Within r2SCAN+rVV10, CaB2Se4 (Cccm) is found to have an E_form of -0.78 eV/atom.
Cd₂Cs₂OSe₂ (C2/m) was studied in r2SCAN+D3(BJ), where its E_form equals -1.21 eV/atom.